Calculated properties

With PBE, we obtain for Ba2Lu3F13 (barium lutetium fluoride) [#8] a net spin moment of 0.00 μB/atom.
Calculations on LaThBr [P-3m1] with r2SCAN+rVV10 (remark: the magnetic order is undecided) yield a net spin moment of 0.26 μB/atom.
Calculations on CsNbF6 (cesium hexafluoroniobate) [#148] with PBE0 yield a net spin moment of 0.00 μB/atom.
Calculations on BaV8O20 (barium vanadium oxide) [#3] with r2SCAN+U yield a net spin moment of 0.00 μB/atom.
Calculations on Si2NH3O4 [#146] with HSE06 yield a net spin moment of 0.00 μB/atom.
Calculations on EuCO3 (europium(II) carbonate) [#167] with r2SCAN+rVV10 yield a net spin moment of 1.40 μB/atom.
With r2SCAN, we obtain for RbClO4 (rubidium perchlorate) [#125] a net spin moment of 0.00 μB/atom.
Calculations on CsBrF4 [I4/mcm] with PBE yield a net spin moment of 0.00 μB/atom.
With r2SCAN+U, we obtain for LiAc2FeO6 (lithium actinium iron oxide) [#225] a net spin moment of 0.00 μB/atom.
With r2SCAN+rVV10, we obtain for CdCs2IBr3 [#107] a net spin moment of 0.00 μB/atom.
With PBE, we obtain for MnS3 (manganese sulfide) [#58] a net spin moment of 0.00 μB/atom.
With r2SCAN, we obtain for Mg2MnN2 [I4/mmm] a net spin moment of 0.00 μB/atom.
Calculations on Fe3SbAs2O12 [#13] with r2SCAN+U yield a net spin moment of 0.00 μB/atom.
With PBE, we obtain for orthorhombic molybdenum nickel boride a net spin moment of 0.00 μB/atom.
With PBE, we obtain for YLiSbH [#187] a net spin moment of 0.00 μB/atom.
Calculations on InN3 (indium nitride) [#140] with r2SCAN yield a net spin moment of 0.00 μB/atom.
Calculations on K3InIr2O9 (potassium indium iridium oxide) [#164] with r2SCAN yield a net spin moment of 0.00 μB/atom.
With r2SCAN+D4, we obtain for CdWCl6 (cadmium tungsten chloride) [#187] a net spin moment of 0.00 μB/atom.
Calculations on MgSnO3 [R3c] with r2SCAN yield a net spin moment of 0.00 μB/atom.
Calculations on CrB2O4 [#14] with r2SCAN yield a net spin moment of 0.00 μB/atom.
With r2SCAN, we obtain for CoNiGa2 intermetallic [#225] a net spin moment of 0.34 μB/atom.
With r2SCAN+U, we obtain for Na5Cu2Ni3O10 [P-1] (remark: the magnetic order is undecided) a net spin moment of 0.00 μB/atom.
With PBE, we obtain for MgZn2P2 (magnesium zinc phosphide) [#164] a net spin moment of 0.00 μB/atom.
With r2SCAN, we obtain for Co9H (cobalt hydride) [#139] a net spin moment of 1.64 μB/atom.